Relaxed structures from a DFT study of Sn on S's site in Ge4SeS3 (P-1)

They can include metastable forms and reference structures, such as a clean host or a free molecule. Learned potentials proposed many of the starting structures, and made any amorphous part.

A periodic cell (Ge72S53Se18Sn, charge +4), relaxed in r2SCAN+rVV10:
144
Lattice="6.8548 8.5378 -10.6638 6.9353 8.5062 10.6651 10.3842 -8.4173 -10.6642" pbc="T T T"
Ge 14.555 1.186 -17.403
Ge 13.799 -0.868 -14.587
Ge 16.371 2.328 -14.59
Ge 13.156 4.738 -14.626
Ge 18.935 4.812 -14.61
Se 14.368 -3.305 -14.409
Se 13.227 2.233 -14.376
Se 18.883 2.266 -14.406
S 15.584 4.921 -14.296
S 21.301 5.113 -14.307
S 10.331 2.193 -12.259
S 12.654 5.062 -12.26
S 11.522 -3.469 -12.216
S 13.878 -0.587 -12.219
S 16.113 2.175 -12.213
S 18.444 5.086 -12.221
Ge 10.27 4.618 -12.003
Ge 11.469 -1.065 -11.88
Ge 13.717 1.832 -11.869
Ge 16.089 4.619 -11.862
Ge 12.568 7.479 -11.941
Ge 18.342 7.508 -11.883
Ge 8.053 4.014 -9.668
Ge 10.495 -7.336 -9.456
Ge 10.457 6.856 -9.506
Ge 12.836 -4.513 -9.368
Ge 9.32 -1.702 -9.436
Ge 13.922 4.003 -9.406
Ge 19.694 4.037 -9.436
Ge 16.255 6.848 -9.389
Ge 22.005 6.873 -9.428
Ge 15.05 -1.636 -9.298
Ge 11.662 1.136 -9.335
Ge 17.399 1.215 -9.237
S 8.084 6.406 -9.181
S 10.449 -4.93 -9.066
S 12.692 -2.086 -9.054
S 9.271 0.713 -9.087
S 17.31 3.624 -9.057
S 13.869 6.427 -9.079
S 19.634 6.452 -9.081
S 10.373 9.234 -9.135
S 16.137 9.271 -9.131
S 21.916 9.278 -9.101
S 15.022 0.778 -9.002
S 11.546 3.569 -9.031
S 6.39 0.678 -7.055
S 7.56 -4.954 -7.038
S 12.144 0.728 -6.975
Se 8.708 3.49 -7.033
S 5.24 6.34 -7.046
S 11.104 6.349 -6.991
S 16.781 6.443 -7.011
Se 13.246 9.286 -6.989
Se 18.988 9.307 -6.966
Se 9.784 -2.103 -6.932
Se 14.396 3.643 -6.914
Ge 7.597 6.697 -6.856
Se 7.456 9.201 -6.941
Se 15.556 -2.037 -6.849
Ge 6.534 -1.731 -6.753
Ge 5.331 3.961 -6.822
Ge 9.952 9.64 -6.8
Ge 15.757 9.665 -6.751
Ge 9.918 -4.617 -6.73
Ge 12.281 -1.683 -6.67
Ge 8.762 0.924 -6.735
Ge 11.239 3.89 -6.653
Ge 16.906 4.052 -6.675
Ge 13.531 6.788 -6.718
Ge 19.148 6.795 -6.735
Ge 14.515 1.106 -6.632
Ge 7.436 4.126 -4.912
Ge 10.19 7.4 -4.949
Ge 8.544 -1.115 -3.982
Ge 5.011 1.837 -3.991
Ge 10.872 1.883 -3.98
Ge 13.082 4.615 -3.973
Ge 15.535 7.514 -3.994
Ge 11.884 10.343 -3.98
Ge 17.692 10.286 -3.953
Ge 14.273 -1.017 -3.926
Ge 16.627 1.893 -3.946
S 7.445 2.006 -3.863
Ge 18.811 4.624 -3.937
S 12.228 7.918 -3.856
Ge 14.296 13.214 -3.918
Se 9.709 5.076 -3.792
Se 14.387 10.706 -3.757
Se 5.187 -0.667 -3.748
Se 10.999 -0.641 -3.733
S 13.237 2.226 -3.667
S 19.007 2.236 -3.654
Se 15.588 5.015 -3.739
S 16.677 13.541 -3.661
S 18.009 7.859 -3.642
Sn 7.523 6.818 -3.408
S 2.326 -0.673 -1.55
S 8.083 -0.642 -1.63
S 13.856 -0.608 -1.56
S 4.61 2.242 -1.628
S 10.348 2.228 -1.634
S 16.138 2.219 -1.577
S 12.655 5.043 -1.624
S 14.981 7.864 -1.641
S 11.422 10.648 -1.62
S 6.845 5.156 -1.494
S 9.031 7.871 -1.496
S 13.799 13.509 -1.541
Ge 7.966 1.821 -1.423
Ge 12.546 7.458 -1.431
Ge 2.233 1.78 -1.305
Ge 13.752 1.814 -1.291
Ge 10.287 4.634 -1.266
Ge 4.475 4.677 -1.251
Ge 14.887 10.267 -1.292
Ge 11.377 13.071 -1.291
Ge 16.068 4.626 -1.224
Ge 9.005 10.283 -1.25
Ge 13.731 15.947 -1.209
Ge 7.012 7.264 -0.21
Ge 5.916 1.132 1.19
Ge 11.657 1.162 1.196
Ge 8.224 3.846 1.306
Ge 13.983 3.968 1.258
Ge 10.587 6.82 1.254
Ge 12.81 9.588 1.26
S 11.588 3.58 1.542
S 13.873 6.387 1.537
S 12.68 12.034 1.522
S 5.838 3.543 1.595
S 10.422 9.212 1.604
S 8.195 6.309 1.676
S 8.752 3.53 3.644
S 2.987 3.475 3.673
Se 10.962 6.394 3.726
S 7.562 9.202 3.748
Se 9.813 12.054 3.746
Ge 11.13 3.868 3.917
Ge 5.375 3.83 3.976
Ge 9.974 9.512 3.985
Ge 7.64 6.833 4.135
Ge 9.641 7.412 6.752
Se 6.39 7.789 6.961

A periodic cell (Ge72S53Se18Sn, charge -1, atomic moments summing to 0.6 μB), relaxed in r2SCAN+rVV10:
144
Lattice="6.8548 8.5378 -10.6638 6.9353 8.5062 10.6651 10.3842 -8.4173 -10.6642" pbc="T T T"
Se 17.798 0.858 -17.625
Ge 14.553 1.183 -17.352
Ge 14.106 -1.034 -14.756
Ge 16.563 2.042 -14.713
Ge 13.073 4.757 -14.621
Ge 18.883 4.804 -14.597
Se 13.235 2.217 -14.427
S 15.423 5.177 -14.312
S 21.244 5.187 -14.295
S 13.74 -0.608 -12.354
S 16.088 2.306 -12.322
S 11.457 -3.407 -12.242
S 10.322 2.239 -12.24
S 12.584 5.05 -12.243
S 18.338 5.127 -12.239
Ge 11.369 -0.97 -11.972
Ge 13.731 1.801 -11.966
Ge 15.938 4.704 -11.96
Ge 10.203 4.653 -11.94
Ge 12.521 7.469 -11.875
Ge 18.277 7.533 -11.889
Ge 10.459 -7.299 -9.452
Ge 12.801 -4.491 -9.368
Ge 9.307 -1.658 -9.399
Ge 15.096 -1.638 -9.445
Ge 11.631 1.16 -9.365
Ge 17.406 1.165 -9.388
Ge 8.122 4.002 -9.395
Ge 13.881 4.016 -9.423
Ge 19.65 4.054 -9.428
Ge 21.978 6.876 -9.384
Ge 10.432 6.803 -9.346
Ge 16.211 6.83 -9.348
S 10.418 -4.887 -9.097
S 12.703 -2.071 -9.083
S 9.247 0.762 -9.062
S 15.026 0.769 -9.093
S 11.508 3.579 -9.066
S 17.281 3.604 -9.085
S 8.052 6.409 -9.07
S 13.819 6.427 -9.063
S 19.596 6.465 -9.085
S 10.344 9.229 -9.057
S 21.878 9.298 -9.071
S 16.112 9.256 -9.05
S 7.577 -4.948 -6.975
S 6.396 0.7 -6.974
S 12.161 0.734 -7.004
S 5.159 6.361 -7.022
S 10.954 6.391 -6.986
S 16.715 6.413 -6.993
Se 9.784 -2.04 -6.913
Se 15.565 -2.031 -6.94
Se 8.593 3.609 -6.907
Se 14.372 3.613 -6.932
Se 20.14 3.646 -6.933
Se 13.2 9.264 -6.905
Se 18.976 9.29 -6.911
Ge 9.954 -4.589 -6.674
Ge 6.543 -1.702 -6.674
Ge 12.292 -1.666 -6.712
Ge 8.766 1.077 -6.685
Ge 14.53 1.088 -6.718
Ge 5.323 3.958 -6.694
Ge 11.094 3.996 -6.692
Ge 16.875 4.016 -6.713
Ge 13.328 6.737 -6.688
Ge 19.111 6.762 -6.671
Ge 9.927 9.641 -6.693
Ge 15.715 9.636 -6.676
Ge 7.512 6.757 -6.644
Ge 17.648 10.342 -3.954
Ge 8.413 -0.972 -3.914
Ge 14.227 -0.966 -3.935
Ge 5.051 1.859 -3.935
Ge 10.792 1.92 -3.935
Ge 16.567 1.92 -3.94
Ge 18.821 4.642 -3.931
Ge 13.026 4.678 -3.928
Ge 15.363 7.603 -3.925
Ge 11.881 10.309 -3.925
Ge 14.242 13.228 -3.932
Ge 7.202 4.733 -3.79
Ge 9.519 7.604 -3.797
Sn 6.35 7.799 -3.805
Se 5.187 -0.675 -3.699
Se 10.934 -0.598 -3.712
Se 16.726 -0.596 -3.704
Se 3.976 4.892 -3.708
Se 9.704 5.09 -3.696
Se 15.525 5.067 -3.714
S 17.727 7.949 -3.653
Se 8.681 10.739 -3.707
Se 14.394 10.705 -3.702
S 7.399 2.229 -3.635
S 18.929 2.25 -3.634
S 13.167 2.274 -3.64
S 12.001 7.93 -3.629
S 16.609 13.591 -3.634
S 2.269 -0.653 -1.556
S 13.799 -0.56 -1.571
S 4.533 2.157 -1.557
S 10.292 2.247 -1.57
S 16.07 2.255 -1.574
S 12.606 5.088 -1.566
S 14.914 7.899 -1.554
S 13.749 13.549 -1.561
S 8.034 -0.604 -1.543
S 11.482 10.742 -1.549
S 6.887 4.951 -1.426
S 9.236 7.867 -1.431
Ge 2.147 1.763 -1.277
Ge 7.895 1.825 -1.291
Ge 13.683 1.858 -1.284
Ge 12.514 7.522 -1.289
Ge 11.365 13.16 -1.273
Ge 4.469 4.57 -1.201
Ge 10.239 4.654 -1.215
Ge 16.025 4.672 -1.225
Ge 6.868 7.375 -1.19
Ge 9.109 10.314 -1.204
Ge 14.881 10.311 -1.213
Ge 13.69 15.958 -1.204
Ge 5.869 1.119 1.269
Ge 11.632 1.151 1.269
Ge 13.984 3.98 1.336
Ge 10.494 6.784 1.295
Ge 12.807 9.625 1.331
Ge 8.226 3.924 1.353
S 5.825 3.531 1.626
S 11.595 3.569 1.628
S 13.866 6.398 1.62
S 10.426 9.211 1.63
S 12.681 12.047 1.609
S 8.127 6.337 1.657
S 2.945 3.504 3.664
S 8.731 3.504 3.713
S 7.538 9.165 3.653
Se 10.969 6.409 3.786
Ge 5.314 3.861 3.981
Ge 11.106 3.876 3.999
Ge 7.679 6.775 4.006
Ge 9.904 9.537 3.983
Ge 9.62 7.451 6.738

A periodic cell (Ge72S53Se18Sn, charge +1, atomic moments summing to 0.6 μB), relaxed in r2SCAN+rVV10:
144
Lattice="6.8548 8.5378 -10.6638 6.9353 8.5062 10.6651 10.3842 -8.4173 -10.6642" pbc="T T T"
Ge 14.548 1.175 -17.39
Ge 14.065 -1.051 -14.884
Ge 16.616 2.057 -14.64
Ge 13.077 4.781 -14.633
Ge 18.906 4.854 -14.607
Se 13.238 2.241 -14.45
Se 19.063 2.339 -14.365
S 15.451 5.158 -14.329
S 21.259 5.187 -14.305
S 13.84 -0.598 -12.453
S 11.505 -3.421 -12.267
S 10.331 2.23 -12.262
S 16.099 2.315 -12.318
S 12.602 5.068 -12.261
S 18.362 5.132 -12.248
Ge 11.447 -1 -12.014
Ge 13.726 1.796 -12.002
Ge 10.217 4.65 -11.963
Ge 15.968 4.74 -11.968
Ge 12.537 7.489 -11.902
Ge 18.31 7.546 -11.895
Ge 10.484 -7.328 -9.402
Ge 9.327 -1.674 -9.422
Ge 15.12 -1.633 -9.414
Ge 11.659 1.141 -9.364
Ge 17.42 1.166 -9.351
Ge 8.158 3.943 -9.418
Ge 13.897 4.011 -9.429
Ge 19.678 4.038 -9.438
Ge 10.493 6.793 -9.361
Ge 16.212 6.835 -9.371
Ge 21.995 6.865 -9.405
Ge 12.841 -4.522 -9.348
S 12.747 -2.088 -9.096
S 9.271 0.739 -9.071
S 15.042 0.772 -9.084
S 11.528 3.565 -9.077
S 17.303 3.588 -9.098
S 8.091 6.374 -9.13
S 13.827 6.426 -9.079
S 19.611 6.451 -9.123
S 10.353 9.215 -9.052
S 16.122 9.256 -9.069
S 21.899 9.287 -9.089
S 10.452 -4.922 -9.04
S 5.223 6.327 -7.05
S 7.567 -4.954 -7.002
S 6.412 0.691 -6.992
S 12.177 0.716 -7.001
S 10.967 6.38 -6.996
S 16.731 6.405 -7.023
Se 9.824 -2.079 -6.927
Se 8.615 3.588 -6.915
Se 14.384 3.613 -6.94
Se 7.438 9.183 -6.904
Se 13.213 9.264 -6.916
Se 18.981 9.283 -6.938
Ge 7.608 6.643 -6.795
Ge 9.925 -4.604 -6.676
Ge 6.564 -1.709 -6.689
Ge 12.333 -1.683 -6.719
Ge 8.778 1.056 -6.7
Ge 14.543 1.091 -6.702
Ge 5.351 3.927 -6.727
Ge 11.123 3.979 -6.71
Ge 16.885 4.009 -6.723
Ge 13.345 6.736 -6.703
Ge 19.115 6.75 -6.734
Ge 9.959 9.611 -6.687
Ge 15.73 9.635 -6.691
Ge 8.467 -0.982 -3.962
Ge 5.043 1.885 -3.953
Ge 10.841 1.909 -3.958
Ge 18.84 4.626 -3.968
Ge 13.068 4.661 -3.957
Ge 15.398 7.579 -3.956
Ge 17.649 10.34 -3.971
Ge 14.257 -0.958 -3.942
Ge 16.594 1.917 -3.946
Ge 11.878 10.323 -3.942
Ge 14.257 13.221 -3.946
Ge 7.273 4.717 -3.776
Ge 9.546 7.576 -3.758
Se 5.216 -0.646 -3.725
Se 10.98 -0.609 -3.731
S 18.965 2.244 -3.653
S 7.408 2.301 -3.657
S 13.208 2.264 -3.657
Se 4.014 4.906 -3.741
Se 9.758 5.073 -3.691
Se 15.567 5.05 -3.737
Sn 6.284 7.769 -3.701
S 11.955 7.925 -3.656
S 17.76 7.939 -3.676
Se 14.388 10.688 -3.722
S 16.63 13.581 -3.652
S 2.302 -0.658 -1.575
S 8.059 -0.59 -1.594
S 13.832 -0.562 -1.578
S 4.552 2.19 -1.572
S 10.334 2.228 -1.584
S 16.109 2.251 -1.578
S 12.654 5.074 -1.583
S 14.924 7.883 -1.587
S 11.482 10.743 -1.56
S 13.77 13.542 -1.575
S 6.914 4.989 -1.428
S 9.26 7.873 -1.405
Ge 2.168 1.761 -1.292
Ge 7.946 1.826 -1.286
Ge 13.722 1.855 -1.293
Ge 16.058 4.667 -1.252
Ge 12.54 7.494 -1.286
Ge 11.386 13.168 -1.279
Ge 4.473 4.597 -1.21
Ge 10.3 4.624 -1.196
Ge 9.13 10.342 -1.167
Ge 14.893 10.297 -1.237
Ge 13.72 15.954 -1.225
Ge 6.956 7.381 -1.039
Ge 11.643 1.154 1.242
Ge 5.879 1.122 1.264
Ge 13.995 3.98 1.302
Ge 10.538 6.776 1.296
Ge 12.83 9.605 1.312
Ge 8.243 3.906 1.351
S 5.838 3.538 1.619
S 11.607 3.571 1.605
S 8.161 6.33 1.642
S 13.891 6.397 1.599
S 10.445 9.197 1.615
S 12.712 12.025 1.582
S 2.96 3.477 3.674
S 8.748 3.504 3.705
Se 5.205 6.381 3.725
S 7.562 9.166 3.657
Se 9.782 12.058 3.714
Se 10.992 6.401 3.78
Ge 5.337 3.849 3.979
Ge 11.124 3.867 3.983
Ge 7.706 6.772 3.998
Ge 9.936 9.533 3.969
Ge 9.643 7.449 6.719
Se 6.373 7.816 6.95

A periodic cell (Ge72S53Se18Sn, charge +3, atomic moments summing to 0.6 μB), relaxed in r2SCAN+rVV10:
144
Lattice="6.8548 8.5378 -10.6638 6.9353 8.5062 10.6651 10.3842 -8.4173 -10.6642" pbc="T T T"
Ge 14.394 1.307 -17.626
Sn 15.939 0.163 -15.702
Ge 13.664 -1.036 -14.596
Ge 16.563 2.555 -14.578
Ge 13.04 4.821 -14.624
Ge 18.919 4.813 -14.641
Se 14.338 -3.403 -14.42
Se 13.222 2.265 -14.438
S 15.405 5.192 -14.298
S 21.268 5.16 -14.332
S 11.482 -3.453 -12.252
S 13.806 -0.573 -12.283
S 10.311 2.222 -12.273
S 16.071 2.315 -12.282
S 12.579 5.092 -12.262
S 18.373 5.115 -12.27
Ge 13.678 1.875 -11.966
Ge 10.195 4.653 -11.992
Ge 11.399 -1.04 -11.901
Ge 15.987 4.753 -11.912
Ge 12.51 7.515 -11.936
Ge 18.302 7.526 -11.933
Ge 10.466 -7.307 -9.53
Ge 8.174 3.894 -9.46
Ge 19.683 4.022 -9.461
Ge 12.842 -4.531 -9.393
Ge 9.295 -1.686 -9.432
Ge 15.048 -1.62 -9.397
Ge 11.631 1.139 -9.368
Ge 17.366 1.217 -9.351
Ge 13.903 4.02 -9.429
Ge 10.535 6.775 -9.393
Ge 22.014 6.812 -9.437
Ge 16.225 6.858 -9.377
S 8.143 6.324 -9.202
S 10.439 -4.924 -9.119
S 12.698 -2.096 -9.115
S 9.243 0.718 -9.079
S 14.991 0.791 -9.084
S 11.528 3.565 -9.095
S 17.292 3.619 -9.117
S 13.853 6.442 -9.076
S 19.641 6.445 -9.11
S 10.327 9.199 -9.065
S 16.098 9.283 -9.088
S 21.885 9.277 -9.139
S 5.315 6.306 -7.095
S 7.558 -4.935 -7.045
S 6.363 0.714 -7.027
S 12.139 0.721 -7.011
Se 8.615 3.564 -6.95
Se 20.159 3.649 -6.967
S 10.995 6.368 -7.021
S 16.797 6.417 -7.017
Se 7.493 9.097 -7.018
Se 13.186 9.29 -6.954
Se 18.969 9.29 -6.964
Se 9.784 -2.113 -6.942
Se 15.538 -2.012 -6.941
Se 14.377 3.638 -6.944
Ge 7.742 6.53 -6.873
Ge 9.964 -4.616 -6.762
Ge 19.156 6.733 -6.757
Ge 6.468 -1.678 -6.722
Ge 12.294 -1.679 -6.727
Ge 8.738 1.035 -6.707
Ge 14.508 1.107 -6.7
Ge 5.355 3.892 -6.737
Ge 11.133 3.959 -6.727
Ge 16.889 4.005 -6.731
Ge 13.363 6.755 -6.708
Ge 10.031 9.633 -6.685
Ge 15.678 9.722 -6.716
Ge 14.238 -0.981 -3.956
Ge 5.038 1.892 -3.979
Ge 10.82 1.891 -3.978
Ge 16.576 1.897 -3.966
Ge 18.762 4.606 -3.964
Ge 13.047 4.652 -3.974
Ge 15.43 7.537 -3.979
Ge 11.873 10.313 -3.952
Ge 17.649 10.331 -3.96
Ge 14.254 13.213 -3.991
Ge 8.44 -0.948 -3.949
Ge 7.276 4.671 -3.923
Ge 9.614 7.524 -3.915
Se 5.2 -0.633 -3.774
Se 10.959 -0.628 -3.752
Se 15.558 5.024 -3.751
Se 14.383 10.686 -3.767
S 18.952 2.235 -3.679
S 7.405 2.275 -3.674
S 13.192 2.251 -3.694
Se 9.784 5.005 -3.741
S 11.981 7.904 -3.687
Se 8.638 10.688 -3.748
S 16.632 13.563 -3.688
S 17.829 7.905 -3.641
S 2.3 -0.67 -1.62
S 8.035 -0.567 -1.591
S 13.824 -0.576 -1.593
S 4.527 2.201 -1.609
S 10.327 2.216 -1.595
S 16.086 2.227 -1.593
S 12.645 5.061 -1.596
S 14.932 7.873 -1.629
S 11.467 10.725 -1.593
S 13.775 13.526 -1.622
S 6.855 4.986 -1.536
S 9.217 7.868 -1.528
Ge 2.159 1.746 -1.333
Ge 7.934 1.845 -1.303
Ge 13.692 1.842 -1.346
Ge 10.275 4.624 -1.258
Ge 16.034 4.646 -1.258
Ge 12.538 7.481 -1.327
Ge 14.869 10.291 -1.275
Ge 11.39 13.145 -1.32
Ge 13.717 15.935 -1.287
Ge 4.467 4.612 -1.241
Ge 9.099 10.285 -1.228
Ge 7.012 7.254 -0.625
Ge 5.833 1.13 1.214
Ge 11.584 1.202 1.153
Ge 8.163 3.882 1.226
Ge 13.912 4.019 1.195
Ge 10.532 6.864 1.159
Ge 12.801 9.63 1.266
S 8.099 6.382 1.474
S 5.784 3.547 1.566
S 11.544 3.603 1.558
S 13.849 6.407 1.569
S 10.404 9.251 1.56
S 12.712 12.037 1.56
S 2.961 3.48 3.645
S 8.674 3.582 3.605
S 7.522 9.209 3.643
Se 10.897 6.438 3.67
Ge 5.338 3.866 3.946
Ge 11.044 3.927 3.933
Ge 7.633 6.834 3.931
Ge 9.915 9.539 3.937
Ge 9.631 7.432 6.681
Se 6.362 7.8 6.899

A periodic cell (Ge32S23Se8Sn), relaxed in r2SCAN+rVV10 with forces of up to 0.20 eV/Å left:
64
Lattice="2.3529 -11.3034 -0.0003 -11.5463 -0.0593 -0.0006 -3.515 2.8268 -10.6645" pbc="T T T"
Ge -8.03 -1.813 -9.46
Ge -6.828 -7.437 -9.431
Ge -1.029 -7.426 -9.384
Ge -10.28 -4.673 -9.367
Ge -4.501 -4.636 -9.361
Ge -2.252 -1.779 -9.426
Ge -11.462 1.008 -9.372
Ge -5.657 0.986 -9.359
S -9.21 -7.873 -9.068
S -12.668 -5.06 -9.085
S -6.896 -5.04 -9.089
S -10.399 -2.241 -9.087
S -4.626 -2.207 -9.095
S -13.867 0.593 -9.135
S -8.073 0.606 -9.118
S -3.384 -7.897 -9.033
Se -6.304 -7.831 -6.959
S -9.754 -5.07 -6.995
S -3.969 -5.032 -7.002
Se -7.53 -2.18 -6.955
S -10.966 0.611 -7.027
S -5.134 0.587 -7.007
Se -0.544 -7.823 -6.877
Se -1.774 -2.122 -6.931
Ge -2.737 0.93 -6.769
Ge -9.577 -7.461 -6.674
Ge -3.805 -7.427 -6.675
Ge -7.379 -4.695 -6.71
Ge -1.591 -4.661 -6.687
Ge -10.812 -1.79 -6.722
Ge -5.021 -1.822 -6.718
Ge -8.565 0.941 -6.737
Ge -4.335 -9.672 -4.236
Ge -7.718 -6.742 -3.967
Ge -1.891 -6.459 -4.035
Ge -11.075 -3.887 -3.971
Ge -5.359 -3.82 -3.986
Ge -8.855 -1.145 -3.98
Se -5.189 -6.364 -3.776
Ge -3.17 -0.943 -3.799
Ge -10.053 -9.5 -3.747
S -7.643 -9.141 -3.675
Se -10.926 -6.364 -3.706
S -3.025 -3.359 -3.666
Se -6.371 -0.814 -3.748
Se -12.203 -0.701 -3.711
Sn -1.79 -9.098 -3.64
S -8.73 -3.508 -3.644
S -4.562 -9.189 -1.81
S -8.074 -6.327 -1.579
S -2.32 -6.213 -1.642
S -5.814 -3.52 -1.586
S -0.061 -3.459 -1.608
S -9.252 -0.677 -1.612
Ge -6.956 -9.572 -1.358
S 1.217 -9.136 -1.413
S -3.461 -0.684 -1.446
Ge -4.66 -6.779 -1.327
Ge -8.191 -3.909 -1.284
Ge -2.472 -3.824 -1.31
Ge -10.436 -6.725 -1.203
Ge -11.623 -1.124 -1.234
Ge -5.886 -1.102 -1.201
Ge -1.109 -9.636 -1.079

A periodic cell (Ge72S53Se18Sn), relaxed in r2SCAN+rVV10:
144
Lattice="6.8548 8.5378 -10.6638 6.9353 8.5062 10.6651 10.3842 -8.4173 -10.6642" pbc="T T T"
Ge 14.552 1.184 -17.368
Ge 14.096 -1.068 -14.881
Ge 16.537 2.133 -14.687
Ge 13.05 4.8 -14.622
Ge 18.887 4.805 -14.611
Se 13.214 2.259 -14.442
Se 19.05 2.319 -14.354
Sn 16.641 -0.512 -14.287
S 15.399 5.217 -14.297
S 21.24 5.187 -14.289
S 13.814 -0.576 -12.462
S 11.481 -3.392 -12.255
S 16.058 2.363 -12.309
S 18.338 5.144 -12.257
S 10.304 2.255 -12.24
S 12.574 5.08 -12.249
Ge 11.428 -0.969 -12.016
Ge 13.713 1.828 -11.997
Ge 15.934 4.766 -11.951
Ge 10.192 4.673 -11.944
Ge 12.517 7.504 -11.89
Ge 18.283 7.55 -11.899
Ge 10.474 -7.33 -9.398
Ge 12.816 -4.512 -9.358
Ge 9.31 -1.661 -9.408
Ge 15.099 -1.63 -9.412
Ge 11.632 1.153 -9.362
Ge 17.395 1.173 -9.361
Ge 8.132 3.957 -9.397
Ge 13.884 4.017 -9.425
Ge 19.66 4.047 -9.429
Ge 16.199 6.843 -9.364
Ge 21.988 6.86 -9.372
Ge 10.465 6.803 -9.344
S 10.431 -4.913 -9.085
S 12.721 -2.081 -9.104
S 9.242 0.759 -9.051
S 15.014 0.777 -9.072
S 11.516 3.577 -9.078
S 17.291 3.601 -9.099
S 8.062 6.391 -9.096
S 13.809 6.434 -9.062
S 19.602 6.461 -9.092
S 16.118 9.265 -9.064
S 21.894 9.279 -9.074
S 10.351 9.222 -9.048
S 7.58 -4.947 -6.987
S 6.397 0.698 -6.982
S 12.158 0.738 -7.003
S 5.213 6.336 -7.02
S 10.957 6.394 -6.989
S 16.718 6.413 -7.017
Se 9.802 -2.048 -6.929
Se 15.57 -2.018 -6.924
Se 8.601 3.604 -6.904
Se 14.375 3.626 -6.933
Se 20.152 3.654 -6.937
Se 7.428 9.215 -6.897
Se 13.209 9.277 -6.907
Se 18.979 9.293 -6.925
Ge 7.593 6.673 -6.755
Ge 9.955 -4.587 -6.689
Ge 6.557 -1.705 -6.692
Ge 12.309 -1.666 -6.73
Ge 8.759 1.074 -6.681
Ge 14.522 1.104 -6.699
Ge 5.343 3.93 -6.711
Ge 11.11 3.99 -6.712
Ge 16.883 4.016 -6.73
Ge 13.331 6.753 -6.691
Ge 19.104 6.763 -6.703
Ge 9.948 9.63 -6.685
Ge 15.727 9.642 -6.691
Ge 10.814 1.917 -3.952
Ge 15.372 7.59 -3.951
Ge 14.222 -0.961 -3.925
Ge 8.416 -0.94 -3.92
Ge 5.033 1.89 -3.941
Ge 16.576 1.92 -3.949
Ge 18.826 4.641 -3.947
Ge 13.034 4.677 -3.932
Ge 11.844 10.333 -3.916
Ge 17.628 10.363 -3.948
Ge 14.237 13.229 -3.939
Ge 7.209 4.764 -3.765
Se 5.187 -0.647 -3.711
Se 10.943 -0.597 -3.723
Se 16.73 -0.598 -3.702
Se 3.996 4.891 -3.719
Se 9.717 5.083 -3.687
Se 15.539 5.06 -3.723
Ge 9.512 7.58 -3.735
S 17.734 7.955 -3.674
Se 14.364 10.704 -3.705
S 7.375 2.31 -3.64
S 13.18 2.276 -3.641
S 18.938 2.254 -3.631
S 11.941 7.937 -3.645
S 16.602 13.596 -3.632
S 8.027 -0.553 -1.558
S 13.806 -0.552 -1.566
S 4.53 2.189 -1.561
S 10.308 2.253 -1.587
S 16.091 2.26 -1.588
S 12.624 5.092 -1.564
S 14.909 7.903 -1.586
S 13.756 13.556 -1.573
S 2.276 -0.639 -1.547
S 11.464 10.755 -1.537
S 6.9 4.971 -1.407
S 9.246 7.866 -1.39
Ge 2.146 1.777 -1.272
Ge 7.908 1.864 -1.286
Ge 13.705 1.863 -1.287
Ge 12.522 7.514 -1.287
Ge 11.37 13.178 -1.272
Ge 4.464 4.6 -1.197
Ge 10.265 4.648 -1.201
Ge 16.043 4.678 -1.234
Ge 9.102 10.346 -1.187
Ge 14.869 10.321 -1.223
Ge 13.696 15.969 -1.211
Ge 6.935 7.351 -1.066
Ge 5.87 1.129 1.271
Ge 11.634 1.156 1.259
Ge 13.984 3.97 1.327
Ge 10.5 6.786 1.311
Ge 12.8 9.606 1.328
Ge 8.224 3.914 1.367
S 5.82 3.543 1.643
S 11.594 3.574 1.632
S 13.876 6.388 1.603
S 10.416 9.211 1.645
S 12.693 12.025 1.597
S 8.136 6.33 1.665
S 2.947 3.493 3.671
S 8.736 3.509 3.72
S 7.536 9.18 3.664
Se 10.982 6.412 3.789
Ge 5.314 3.869 3.995
Ge 11.107 3.884 4
Ge 7.687 6.786 4.012
Ge 9.904 9.548 3.994
Ge 9.613 7.463 6.748

A periodic cell (Ge32S23Se8Sn, charge +2), relaxed in r2SCAN+rVV10:
64
Lattice="2.3529 -11.3034 -0.0003 -11.5463 -0.0593 -0.0006 -3.515 2.8268 -10.6645" pbc="T T T"
Ge -8.09 -1.761 -9.488
Ge -12.519 -7.431 -9.357
Ge -6.879 -7.387 -9.408
Ge -2.283 -1.732 -9.434
Ge -11.469 1.031 -9.384
Ge -5.718 0.997 -9.413
Ge -10.291 -4.617 -9.324
Ge -4.574 -4.552 -9.301
S -8.117 0.672 -9.154
S -9.233 -7.84 -9.081
S -3.402 -7.846 -9.104
S -6.934 -4.982 -9.053
S -10.445 -2.191 -9.083
S -4.659 -2.159 -9.099
S -13.891 0.62 -9.134
S -12.673 -5.037 -8.989
S -5.198 0.662 -7.067
Se -6.372 -7.776 -6.952
S -9.779 -5.039 -6.963
S -4.027 -4.972 -6.996
Se -7.571 -2.118 -6.988
S -11 0.644 -7.023
Se -1.785 -2.109 -6.895
Se -0.589 -7.794 -6.847
Ge -8.615 0.991 -6.771
Ge -2.809 0.985 -6.783
Ge -9.598 -7.436 -6.678
Ge -3.898 -7.358 -6.673
Ge -7.419 -4.629 -6.664
Ge -10.804 -1.752 -6.711
Ge -5.082 -1.743 -6.719
Ge -1.639 -4.642 -6.625
Ge -4.292 -9.742 -4.35
Ge -2.934 -1.246 -4.271
Ge -11.082 -3.921 -3.959
Ge -5.325 -3.872 -4.011
Ge -8.962 -1.202 -4.045
Ge -7.707 -6.76 -3.945
Se -6.492 -0.855 -3.854
Se -5.18 -6.389 -3.77
Ge -10.032 -9.549 -3.71
S -7.632 -9.171 -3.669
Ge -1.788 -6.816 -3.664
Se -10.924 -6.437 -3.675
S -8.733 -3.565 -3.697
S -2.908 -3.587 -3.735
Se -12.101 -0.765 -3.716
Sn -1.73 -9.568 -3.519
S -4.43 -9.221 -1.894
S -3.619 -0.364 -1.857
S -8.022 -6.307 -1.571
S -5.775 -3.465 -1.647
S -0.01 -3.509 -1.581
S -9.259 -0.719 -1.641
S -2.31 -6.216 -1.454
Ge -6.87 -9.625 -1.374
S 1.348 -9.083 -1.339
Ge -4.672 -6.84 -1.302
Ge -8.155 -3.885 -1.327
Ge -2.426 -3.782 -1.343
Ge -5.936 -1.022 -1.338
Ge -10.359 -6.701 -1.154
Ge -11.61 -1.169 -1.208
Ge -0.875 -9.531 -0.514
